DFT results

cubic AuBa₂Bi (No. 225), carriers: holes by a thermal average over PBEsol's bands (fitted to HSE06's, with spin-orbit coupling) => holes' conductivity mass on HSE06's bands 0.202 mₑ
cubic caesium auride (No. 221), carriers: holes by a thermal average over PBEsol's bands (fitted to HSE06's, with spin-orbit coupling) => holes' conductivity mass on HSE06's bands 0.157 mₑ
4H-PbI2 (P63mc), carriers: holes by a thermal average over PBEsol's bands (fitted to HSE06's, with spin-orbit coupling) => holes' conductivity mass on HSE06's bands 0.660 mₑ
orthorhombic Be₂S₃Zn (No. 44), carriers: holes by a thermal average over PBEsol's bands (fitted to HSE06's, with spin-orbit coupling) => holes' conductivity mass on HSE06's bands 0.758 mₑ
antiperovskite HNa₃Te, carriers: holes by a thermal average over PBEsol's bands (fitted to HSE06's, with spin-orbit coupling) => holes' conductivity mass on HSE06's bands 1.212 mₑ
tetragonal AlBe₂LiTe₄ (No. 82), carriers: holes by a thermal average over PBEsol's bands (fitted to HSE06's, with spin-orbit coupling) => holes' conductivity mass on HSE06's bands 0.551 mₑ